Simulation summary

According to r2SCAN, the (010) surface of Sc6SiS5 (C2/m) (11.0 Å film) has a work function of 2.89 eV.
At the PBEsol level, the (010) surface of Sc4NS (C2/m) (5.0 Å film) shows a work function of 3.14 eV.
According to r2SCAN, the (110) surface of HfTi3C2N2 (P4mm) (6.5 Å film) has a work function of 3.25 eV.
According to PBEsol, the (110) surface of NiAl5 (P4/mmm) (3.9 Å film) has a work function of 4.52 eV.
According to HSE06, a film, in (100) orientation, of MoB (around 8 angstroms thick, outermost molybdenum swapped out for tantalum) has a work function of 4.69 eV.
At the HSE06 level, Ag (3 1 1) (#225) (d_slab = 12.2 Å) shows a work function of 4.09 eV. Measurements on Ag (Fm-3m) find a work function of 4.52 eV.
At the HSE06 level, Sc₂RhGeSi (0 1 0) (#12) (d_slab = 8.0 Å) shows a work function of 4.14 eV.
According to r2SCAN+rVV10, ScZn₂Ga₂ (1 0 0) (#139) (d_slab = 7.8 Å) has a work function of 4.42 eV.
At the r2SCAN level, Al₂B₃As₃Sb₂ (0 1 0) (#44) (d_slab = 7.5 Å) (remark: doubtful: the cells may differ in a second way, such as a distortion that only some of them made, so their differences needn't come from the stated change) shows a work function of 4.46 eV.
According to HSE03+SOC, the (10-10) surface of Zr2Ni4GaSb (P-3m1) (10.7 Å film) has a work function of 3.51 eV.
According to r2SCAN+SOC, BaYPd₂Ga₂ (112̄0) (#164) (d_slab = 6.8 Å) has a work function of 3.16 eV.
At the TM level, Ru₅AuGa₆ (0 0 1) (#71) (d_slab = 19.1 Å) shows a work function of 4.82 eV.